Within r2SCAN, hexagonal C₂SSc₄Zn (P-6m2) is found to have an unscreened plasma frequency of 2.56 eV, an RMS Fermi velocity of 4.69 ×10⁵ m/s, a bulk resistivity × electron mean free path of 37.5 ×10⁻¹⁶ Ω m², a smallest principal plasma frequency of 0.27 eV, an ω_p,max of 3.13 eV and a product of resistivity and electron mean free path along the most favourable axis of 25.2 ×10⁻¹⁶ Ω m². Within r2SCAN, rhombohedral PSeYZr (R3m) is found to have an unscreened plasma frequency of 2.15 eV, an RMS Fermi velocity of 3.66 ×10⁵ m/s, a bulk resistivity × electron mean free path of 44.2 ×10⁻¹⁶ Ω m², a smallest principal plasma frequency of 1.37 eV, an ω_p,max of 2.45 eV and a product of resistivity and electron mean free path along the most favourable axis of 35.4 ×10⁻¹⁶ Ω m². TiNiZnIn (F-43m) was studied in r2SCAN, where its unscreened plasma frequency equals 4.27 eV, its RMS Fermi velocity equals 4.73 ×10⁵ m/s and its bulk resistivity × electron mean free path equals 12.9 ×10⁻¹⁶ Ω m². TiTaMnRu (F-43m) was studied in r2SCAN, where its unscreened plasma frequency equals 3.84 eV, its RMS Fermi velocity equals 5.62 ×10⁵ m/s and its bulk resistivity × electron mean free path equals 20.0 ×10⁻¹⁶ Ω m². Within r2SCAN, orthorhombic NbNiPd (Pmmn) is found to have an unscreened plasma frequency of 5.26 eV, an RMS Fermi velocity of 4.96 ×10⁵ m/s, a bulk resistivity × electron mean free path of 9.33 ×10⁻¹⁶ Ω m², a smallest principal plasma frequency of 3.47 eV, an ω_p,max of 6.28 eV and a product of resistivity and electron mean free path along the most favourable axis of 6.46 ×10⁻¹⁶ Ω m². Within r2SCAN+U, cubic Cu₃Mn₄O₁₂Yb (Im-3) is found to have an unscreened plasma frequency of 1.59 eV, an RMS Fermi velocity of 1.57 ×10⁵ m/s, a bulk resistivity × electron mean free path of 42.2 ×10⁻¹⁶ Ω m² and a spin polarization of the current of 100 %. Within r2SCAN+U, Sr3Fe2TiO9 (P-3m1) is found to have an unscreened plasma frequency of 1.37 eV, an RMS Fermi velocity of 3.32 ×10⁵ m/s, a bulk resistivity × electron mean free path of 100 ×10⁻¹⁶ Ω m², a smallest principal plasma frequency of 1.28 eV, an ω_p,max of 1.41 eV and a product of resistivity and electron mean free path along the most favourable axis of 94.6 ×10⁻¹⁶ Ω m². Within r2SCAN, tetragonal As₄InLa₂Rh₃ (P-4m2) is found to have an unscreened plasma frequency of 3.28 eV, an RMS Fermi velocity of 4.77 ×10⁵ m/s, a bulk resistivity × electron mean free path of 23.9 ×10⁻¹⁶ Ω m², a smallest principal plasma frequency of 2.29 eV, an ω_p,max of 3.67 eV and a product of resistivity and electron mean free path along the most favourable axis of 20.0 ×10⁻¹⁶ Ω m². tetragonal Ni₂Sc₂Zn (P4/mbm) was studied in r2SCAN, where its unscreened plasma frequency equals 4.06 eV, its RMS Fermi velocity equals 3.59 ×10⁵ m/s, its bulk resistivity × electron mean free path equals 12.0 ×10⁻¹⁶ Ω m², its smallest principal plasma frequency equals 3.69 eV, its ω_p,max equals 4.23 eV and its product of resistivity and electron mean free path along the most favourable axis equals 11.9 ×10⁻¹⁶ Ω m². hexagonal Bi₂FeHo₆ (P-62m) was studied in r2SCAN+rVV10, where its unscreened plasma frequency equals 1.88 eV, its RMS Fermi velocity equals 2.27 ×10⁵ m/s, its bulk resistivity × electron mean free path equals 34.9 ×10⁻¹⁶ Ω m², its smallest principal plasma frequency equals 1.74 eV, its ω_p,max equals 2.14 eV and its product of resistivity and electron mean free path along the most favourable axis equals 28.2 ×10⁻¹⁶ Ω m². Within r2SCAN, orthorhombic AsAu₁₄Pd (Amm2) is found to have an unscreened plasma frequency of 4.54 eV, an RMS Fermi velocity of 6.40 ×10⁵ m/s, a bulk resistivity × electron mean free path of 16.6 ×10⁻¹⁶ Ω m², a smallest principal plasma frequency of 4.45 eV, an ω_p,max of 4.64 eV and a product of resistivity and electron mean free path along the most favourable axis of 15.5 ×10⁻¹⁶ Ω m². orthorhombic Pd₄Y₂Zn₅ (Fmmm) was studied in r2SCAN, where its unscreened plasma frequency equals 3.73 eV, its RMS Fermi velocity equals 4.51 ×10⁵ m/s, its bulk resistivity × electron mean free path equals 18.1 ×10⁻¹⁶ Ω m², its smallest principal plasma frequency equals 3.05 eV, its ω_p,max equals 4.49 eV and its product of resistivity and electron mean free path along the most favourable axis equals 13.5 ×10⁻¹⁶ Ω m². Within r2SCAN, orthorhombic Al₃Sn₄Y₂ (Cmce) is found to have an unscreened plasma frequency of 3.72 eV, an RMS Fermi velocity of 6.54 ×10⁵ m/s, a bulk resistivity × electron mean free path of 25.5 ×10⁻¹⁶ Ω m², a smallest principal plasma frequency of 1.58 eV, an ω_p,max of 4.75 eV and a product of resistivity and electron mean free path along the most favourable axis of 17.7 ×10⁻¹⁶ Ω m². tetragonal CuSb₂Yb (P4/nmm) was studied in r2SCAN, where its unscreened plasma frequency equals 3.94 eV, its RMS Fermi velocity equals 4.86 ×10⁵ m/s, its bulk resistivity × electron mean free path equals 16.6 ×10⁻¹⁶ Ω m², its smallest principal plasma frequency equals 2.55 eV, its ω_p,max equals 4.48 eV and its product of resistivity and electron mean free path along the most favourable axis equals 13.3 ×10⁻¹⁶ Ω m². tetragonal Hg₂Li₃Tl (P4/mmm) was studied in r2SCAN, where its unscreened plasma frequency equals 7.75 eV, its RMS Fermi velocity equals 12.1 ×10⁵ m/s, its bulk resistivity × electron mean free path equals 10.2 ×10⁻¹⁶ Ω m², its smallest principal plasma frequency equals 6.96 eV, its ω_p,max equals 8.12 eV and its product of resistivity and electron mean free path along the most favourable axis equals 9.36 ×10⁻¹⁶ Ω m². tetragonal FeNi₂Zn (I4/mmm) was studied in r2SCAN, where its unscreened plasma frequency equals 6.25 eV, its RMS Fermi velocity equals 7.63 ×10⁵ m/s, its bulk resistivity × electron mean free path equals 11.0 ×10⁻¹⁶ Ω m², its smallest principal plasma frequency equals 5.86 eV, its ω_p,max equals 6.96 eV and its product of resistivity and electron mean free path along the most favourable axis equals 8.67 ×10⁻¹⁶ Ω m². Within r2SCAN, NbCo2Ni (R-3m) is found to have an unscreened plasma frequency of 2.65 eV, an RMS Fermi velocity of 2.60 ×10⁵ m/s, a bulk resistivity × electron mean free path of 22.8 ×10⁻¹⁶ Ω m², a smallest principal plasma frequency of 2.39 eV, an ω_p,max of 2.76 eV and a product of resistivity and electron mean free path along the most favourable axis of 21.7 ×10⁻¹⁶ Ω m². Within r2SCAN, tetragonal Fe₄V (I4/m) is found to have an unscreened plasma frequency of 4.37 eV, an RMS Fermi velocity of 4.54 ×10⁵ m/s, a bulk resistivity × electron mean free path of 12.6 ×10⁻¹⁶ Ω m², a smallest principal plasma frequency of 3.97 eV, an ω_p,max of 4.56 eV and a product of resistivity and electron mean free path along the most favourable axis of 11.7 ×10⁻¹⁶ Ω m². Within r2SCAN, YAm2O6 (Immm) is found to have an unscreened plasma frequency of 1.73 eV, an RMS Fermi velocity of 1.83 ×10⁵ m/s, a bulk resistivity × electron mean free path of 32.2 ×10⁻¹⁶ Ω m², a smallest principal plasma frequency of 1.57 eV, an ω_p,max of 1.99 eV and a product of resistivity and electron mean free path along the most favourable axis of 27.1 ×10⁻¹⁶ Ω m². orthorhombic Ga₃Mg₂Zn₃ (Pmmm) was studied in r2SCAN, where its unscreened plasma frequency equals 9.45 eV, its RMS Fermi velocity equals 13.7 ×10⁵ m/s, its bulk resistivity × electron mean free path equals 7.88 ×10⁻¹⁶ Ω m², its smallest principal plasma frequency equals 9.35 eV, its ω_p,max equals 9.58 eV and its product of resistivity and electron mean free path along the most favourable axis equals 7.70 ×10⁻¹⁶ Ω m². Within r2SCAN, BaMg2AgAu (I4mm) is found to have an unscreened plasma frequency of 4.63 eV, an RMS Fermi velocity of 6.90 ×10⁵ m/s, a bulk resistivity × electron mean free path of 16.7 ×10⁻¹⁶ Ω m², a smallest principal plasma frequency of 4.06 eV, an ω_p,max of 4.89 eV and a product of resistivity and electron mean free path along the most favourable axis of 14.8 ×10⁻¹⁶ Ω m². Within r2SCAN, cubic AgIn₇ (Fm-3m) is found to have an unscreened plasma frequency of 8.64 eV, an RMS Fermi velocity of 13.3 ×10⁵ m/s and a bulk resistivity × electron mean free path of 9.17 ×10⁻¹⁶ Ω m². CaCu5-type Fe₅Gd (P6/mmm) was studied in r2SCAN, where its unscreened plasma frequency equals 4.21 eV, its RMS Fermi velocity equals 3.80 ×10⁵ m/s, its bulk resistivity × electron mean free path equals 13.9 ×10⁻¹⁶ Ω m², its smallest principal plasma frequency equals 4.09 eV, its ω_p,max equals 4.43 eV and its product of resistivity and electron mean free path along the most favourable axis equals 11.3 ×10⁻¹⁶ Ω m². Within r2SCAN, rhombohedral Al₉LaSr₂ (R-3m) is found to have an unscreened plasma frequency of 3.67 eV, an RMS Fermi velocity of 5.01 ×10⁵ m/s, a bulk resistivity × electron mean free path of 20.3 ×10⁻¹⁶ Ω m², a smallest principal plasma frequency of 3.27 eV, an ω_p,max of 3.85 eV and a product of resistivity and electron mean free path along the most favourable axis of 18.9 ×10⁻¹⁶ Ω m².